First-principles data

amorphous Al60Hf31Ta9 oxide | r2SCAN+rVV10 (remark: a learned potential made the glass) | clamped-ion relative permittivity: 3.49 | static dielectric constant: 13.3
amorphous Ge31Te37Se32 | r2SCAN+rVV10 (remark: a learned potential made the glass) | clamped-ion relative permittivity: 10.5 | static dielectric constant: 19.2
amorphous B46H27N27 at 2.744 g/cm³ | r2SCAN+rVV10 (remark: a learned potential made the glass; the glass is under strong stress) | clamped-ion relative permittivity: 6.26 | static dielectric constant: 9.55
Sn0.29In0.28Zn0.25Ga0.18O1.52 glass | r2SCAN+rVV10 (remark: a learned potential made the glass) | clamped-ion relative permittivity: 4.21 | static dielectric constant: 15.0
amorphous Sn75Al17In8 oxide | r2SCAN+rVV10 (remark: a learned potential made the glass) | clamped-ion relative permittivity: 4.05 | static dielectric constant: 13.4
Zr0.58Hf0.42O2 glass | r2SCAN+rVV10 (remark: a learned potential made the glass) | clamped-ion relative permittivity: 4.66 | static dielectric constant: 24.8
non-crystalline Al0.35Hf0.35Zr0.3Ox | r2SCAN+rVV10 (remark: a learned potential made the glass) | clamped-ion relative permittivity: 3.99 | static dielectric constant: 18.0
Al0.74Hf0.16Lu0.1O1.58 glass | r2SCAN+rVV10 (remark: a learned potential made the glass) | clamped-ion relative permittivity: 3.18 | static dielectric constant: 10.9
Si0.6Ba0.4O1.6 glass | r2SCAN+rVV10 (remark: a learned potential made the glass) | clamped-ion relative permittivity: 2.72 | static dielectric constant: 9.58
Ge33Se51Te16 glass | r2SCAN+rVV10 (remark: a learned potential made the glass) | clamped-ion relative permittivity: 8.32 | static dielectric constant: 12.3
amorphous Zr78La22 oxide | r2SCAN+rVV10 (remark: a learned potential made the glass) | clamped-ion relative permittivity: 4.60 | static dielectric constant: 26.1
Si0.66Al0.12P0.12Y0.1O1.95 glass | r2SCAN+rVV10 (remark: a learned potential made the glass) | clamped-ion relative permittivity: 2.34 | static dielectric constant: 5.28
amorphous Nb51Ta49 oxide | r2SCAN+rVV10 (remark: a learned potential made the glass) | clamped-ion relative permittivity: 4.35 | static dielectric constant: 22.9
SiBOxNy glass (Si:B = 58:42, O:N = 64:36) | r2SCAN+rVV10 (remark: a learned potential made the glass) | clamped-ion relative permittivity: 2.65 | static dielectric constant: 4.66
Hf0.51Al0.2Y0.15La0.14O1.755 glass | r2SCAN+rVV10 (remark: a learned potential made the glass) | clamped-ion relative permittivity: 3.95 | static dielectric constant: 18.4
Al0.61Mg0.17B0.14Si0.08O1.455 glass | r2SCAN+rVV10 (remark: a learned potential made the glass) | clamped-ion relative permittivity: 2.65 | static dielectric constant: 7.51
amorphous Si51K28B16Li5 oxide | r2SCAN+rVV10 (remark: a learned potential made the glass; the cells have voids) | clamped-ion relative permittivity: 2.16 | static dielectric constant: 5.88
Sn0.74Zn0.17Ge0.09O1.83 glass | r2SCAN+rVV10 (remark: a learned potential made the glass) | clamped-ion relative permittivity: 4.18 | static dielectric constant: 14.3
amorphous Ga29In29Si29Zn13 oxide | r2SCAN+rVV10 (remark: a learned potential made the glass) | clamped-ion relative permittivity: 3.34 | static dielectric constant: 10.9
HfAlLaOxNy glass (Hf:Al:La = 74:18:8, O:N = 75:25) | r2SCAN+rVV10 (remark: a learned potential made the glass) | clamped-ion relative permittivity: 4.82 | static dielectric constant: 20.0
amorphous Ti57La31Al12 oxide | r2SCAN+rVV10 (remark: a learned potential made the glass) | clamped-ion relative permittivity: 4.63 | static dielectric constant: 24.8
HfYZrOxNy glass (Hf:Y:Zr = 67:19:14, O:N = 53:47) | r2SCAN+rVV10 (remark: a learned potential made the glass) | clamped-ion relative permittivity: 5.76 | static dielectric constant: 24.7
amorphous Si58Mg21P21 oxide | r2SCAN+rVV10 (remark: a learned potential made the glass) | clamped-ion relative permittivity: 2.31 | static dielectric constant: 5.03
As30Ga5Sb15Se50 glass | r2SCAN+rVV10 (remark: a learned potential made the glass) | clamped-ion relative permittivity: 9.91 | static dielectric constant: 19.9